Calculated properties

r2SCAN (VASP) gives Bi substituting for P at the (110) antiphase boundary in cubic GaP in F-43m (laterally displaced from the ideal structure, net charge 0 e (e > 0)) a Bader charge of Bi (on the site nearest the fault plane) of 0.0 e, a shortest Bi-P distance (on the site nearest the fault plane) of 2.568 Å, a displacement of Bi off its site (on the site nearest the fault plane) of 0.11 Å, a Bader charge of Bi (far from the fault) of -0.4 e, a shortest Bi-Ga distance (far from the fault) of 2.601 Å and a displacement of Bi off its site (far from the fault) of 0.00 Å.

DD-r2SCAN predicts that the Co_Ga defect in monoclinic InGaZnO4 in P2/m (cations ordered, energetically most favourable configuration at each charge) (remark: not checked against measurements) has a relaxation volume (charge 0) of 0.3 Å³.

B2GP-PLYP-D3(BJ)//ωB97X-D3(BJ) gives gaseous MnCl2⁺ (quintet, cation of: manganese dichloride) (remark: spin-contaminated) an electronic energy of the septet relative to the quintet of 0.25 eV.

r2SCAN+rVV10//rev-vdW-DF2 gives CH3CCH(ads) → CH3CC(ads) + H(ads) on RhAl(110) with mixed Al/Rh termination (remark: not checked against measurements) a reaction energy (each species adsorbed separately) of 0.44 eV.

r2SCAN ΔSCF on r2SCAN+rVV10 geometries gives a surface Cu atom (bonded to 9 Cu, and to F of the adsorbate; level with the adsorbate-free surface's top heavy atom; one of 4 alike) beside reacted F2 (split into 2 × F (on Cu)) on clean (111) surface of copper (adsorption density 1.14 nm⁻²) (remark: its lab check passed, but had no case like this; other products may be lower) a core-level Cu 2p3/2 binding energy (from the Fermi level, calibrated to one measured line) of 932.35 eV, a core-level Cu 2p3/2 binding-energy shift (relative to the substrate's own line) of -0.45 eV, an initial-state part of the Cu 2p3/2 shift (relative to the substrate's own line) of -0.51 eV and a final-state (screening) part of the Cu 2p3/2 shift (relative to the substrate's own line) of 0.06 eV.

optB88-vdW//rev-vdW-DF2 gives RuO3(ads) → RuO2(ads) + O(ads) on Ru(0001) at a C precoverage of 3.9 nm⁻² (cell cross-section 1.02 nm^2) (remark: this method puts whole depositions too far uphill; the layer rearranges into a higher form than its reference, and a lower one may exist; an adsorbed state may be short-lived; the search may have missed a lower arrangement of the layer) a reaction energy (each species adsorbed separately) of -0.67 eV.

r2SCAN + Boltzmann transport with a constant mean free path predicts that Ni5Ga3Sn2 in Cmcm (r2SCAN structure, axes a < c < b) (remark: this method missed its lab check; so anisotropic that a polycrystal's value can lie far from the mean) has an ordinary weak-field Hall coefficient at 295 K (negative if electron-like) (field along a) of 3.35 ×10⁻¹⁰ m³/C, an ordinary weak-field Hall coefficient at 295 K (negative if electron-like) (field along b) of 0.053 ×10⁻¹⁰ m³/C, an ordinary weak-field Hall coefficient at 295 K (negative if electron-like) (field along c) of 0.345 ×10⁻¹⁰ m³/C and an ordinary weak-field Hall coefficient at 295 K (negative if electron-like) (averaged over directions) of 1.25 ×10⁻¹⁰ m³/C.

PBE0-D3(BJ)//ωB97X-D3(BJ) predicts that gaseous PhPO3H2 (name: phenylphosphonic acid) has a vertical ionization energy of 9.47 eV.

r2SCAN-D4//ωB97X-D3(BJ) predicts that the gas-phase dissociative ionization e⁻ + In(OEt) → In⁺ + OEt + 2 e⁻ (remark: not checked against measurements; a structure keeps a stray imaginary mode) has a thermochemical threshold energy at 0 K of 9.17 eV.

HSE06 ΔSCF on r2SCAN+rVV10 geometries predicts that a Si atom (in C3H9Si; bonded to 3 C, and to O of the surface) of the adsorbed product of the step SiMe3Cl → SiMe3* + Cl* on bare monoclinic-phase HfO2 (-111) substrate (adsorption density 0.76 nm⁻²) (remark: not checked against measurements; the product may have lower forms) has a core-level Si 2p3/2 binding-energy shift (relative to Si bonded to 3 C and Cl in gaseous SiMe3Cl) of -1.13 eV.

PBE0-D3(BJ)//ωB97X-D3(BJ) gives the gas-phase ligand exchange Al(N(CH3)2)3 + Al(CH3)3 → Al(N(CH3)2)2(CH3) + Al(N(CH3)2)(CH3)2 (remark: not checked against measurements) a reaction enthalpy at 298 K of -18.5 kJ/mol.

r2SCAN+rVV10 gives bilayer WSe2 (0° twist, halfway between AbA BcB and AbA CaC) (P⊥ = 0.5 GPa, sites bottom → top, anions uppercase) (remark: not checked against measurements) an energy (enthalpy) relative to AbA BcB stacking of 17.53 meV per unit cell and an interlayer spacing between the facing atomic planes of 3.316 Å.

harmonic transition-state theory on rev-vdW-DF2 gives the reaction Ti(cyclo[CCHCHCHCHCH])* → Ti* + cyclo[CCHCHCHCHCH]* on Si-terminated C49-TiSi2(021) (axes a < c < b) (remark: this method missed its lab check on barriers) a log10 of the forward rate constant in s⁻¹ (200 °C) of -8.2, a log10 of the forward rate constant in s⁻¹ (300 °C) of -4.5, a log10 of the forward rate constant in s⁻¹ (400 °C) of -1.8 and a log10 of the backward rate constant in s⁻¹ (300 °C, per site at unit coverages) of 2.7.

HSE06 on r2SCAN geometries predicts that an In atom (bonded to 6 O; 3.27 Å from the defect) at interstitial H (charge +1; as a hydroxyl; nearest metals Ga at 2.5 Å, In at 2.5 Å, In at 2.5 Å, Zn at 2.7 Å and In at 3.3 Å) in a-In–Ga–Zn–O with cation ratio In:Ga:Zn = 4:1:1 (remark: such values missed their lab check, which had only other elements; a learned potential made the glass) has a quadrupole coupling C_Q of ¹¹⁵In of -146 MHz.

DD-PBE0 on HSE06 geometries gives F on O's site next to interstitial F in alpha-quartz SiO2 in P3221 (charge -1, spin 1/2, about C1 symmetry, nucleus: O with 2 Si at 1.60 to 1.65 Å, 1.65 Å from the atom with the most spin) (remark: this charge is never the stable one) an isotropic ¹⁷O hyperfine coupling a of -62.2 MHz, an axial ¹⁷O hyperfine coupling b (A∥ = a + 2b) of -15.9 MHz, a quadrupole coupling eQVzz/h of ¹⁷O of -4.65 MHz and a net spin on the atom (in its Voronoi cell) of 0.095 electrons.

HSE06 (partly with r2SCAN force constants) + T-matrix and Boltzmann transport predicts that the Zr_In defect in zinc-blende InAs in F-43m (q = +1, no scattering by free electrons or holes) (remark: the same calculation in r2SCAN missed its lab check on dopants that give free carriers; the defect's scattering is probably a little low) has a lattice thermal conductivity at 300 K (1e17 defects/cm³) of 27.2 W/(m K), a lattice thermal conductivity at 300 K (1e18 defects/cm³) of 27.0 W/(m K), a lattice thermal conductivity at 300 K (1e19 defects/cm³) of 25.1 W/(m K), a lattice thermal conductivity at 300 K (1e20 defects/cm³) of 16.9 W/(m K) and a lattice thermal conductivity at 300 K (1e21 defects/cm³) of 7.82 W/(m K).